Crystal  Space group  Case  Method  Remark  Result
NiCu3 intermetallic  I4/mmm, tetragonal  -  r2SCAN  -  lattice constant a 3.570 Å; lattice constant c 13.96 Å; density 9.307 g/cm³; mean distance to the nearest neighbour 2.495 Å; shortest distance between two atoms 2.494 Å
TiNiZnIn intermetallic  F-43m, cubic  (110) facet, 4.4 Å film  WC  -  surface energy 1.48 J/m2
B3N2P  I-4m2, tetragonal  -  HISS  -  electron effective mass 0.42 m_e
fct CoPt  -  Si_Pt, 1 in 16  r²SCAN+rVV10  -  density of states within about 0.4 eV of the Fermi level 0.791 states/eV per atom; spin polarisation near the Fermi level -64.53 %; net spin moment of the cell 38.01 μB; largest spin moment on one atom 2.176 μB
Li2MgSi (lithium magnesium silicide)  F-43m, cubic  neutral V_Mg, 64-atom cell  r2SCAN  doubtful: the moment doesn't fit the electron count, so bands are partly filled on this k-mesh  net spin moment of the cell 1.75 μB; largest spin moment on one atom 0.084 μB
Ga6AlP3As4  Imm2  neutral Ga vacancy (site 6 of 6), 28-atom cell  HSE06  -  calculated widest gap near the Fermi level 1.508 eV; calculated gap between filled and empty levels 0.000 eV
Sr2Au3Ga6 intermetallic  P31m, trigonal  neutral V_Ga (4-fold site), 33-atom cell  r2SCAN  -  mean outward shift of the defect site's first shell of neighbours -0.192 Å; largest shift of a host atom 0.424 Å
HfSSe  Cm, monoclinic  ultrathin sheet, 2 layers  rVV10  -  electron affinity 5.16 eV
Hf4S2Se5Te  P3m1  neutral S vacancy (site 1 of 2), 48-atom cell  MS0  -  density of states within about 0.4 eV of the Fermi level 0.231 states/eV per atom
K2LiInAs2 (potassium lithium indium arsenide)  Cmce, orthorhombic  (010) facet, 7.8 Å film  HSEsol  -  electron affinity 1.15 eV
AsGa4P3  Cc, monoclinic  Si_P (site 1 of 3), 1 in 12  r2SCAN  -  lattice constant a 7.718 Å; lattice constant b 13.50 Å; lattice constant c 7.501 Å; mean distance from the doped site to its 4 nearest neighbours 2.389 Å; change in volume per atom 0.454 %
In2MnS2Se2  Cm, monoclinic  Bi_Mn, 1 in 4  PBEsol  -  density of states within about 0.4 eV of the Fermi level 0.224 states/eV per atom; spin polarisation near the Fermi level -6.74 %; net spin moment of the cell 4.859 μB; largest spin moment on one atom 3.936 μB
Hf2PtS6 (hafnium platinum sulfide)  P-3m1, trigonal  neutral V_Pt, 36-atom cell, from the pure elements  HSE06+D3(BJ)  doubtful: it includes the strain energy of another functional's geometry  formation energy 4.27 eV
ZrCu3 intermetallic  P6_3/mmc, hexagonal  (0001) facet, 4.2 Å film  WC  -  calculated band gap 0.00 eV
ThSi2-type yttrium disilicide  I4_1/amd, tetragonal  Pd_Si, 1 in 20  vdW-DF3-opt1  -  density of states within about 0.4 eV of the Fermi level 0.422 states/eV per atom
HfZr2TiN4 (hafnium zirconium titanium nitride)  C2/m, monoclinic  neutral V_Hf, 32-atom cell, from the pure elements  PET-OMAD-S (machine-learned potential)  -  formation energy 3.48 eV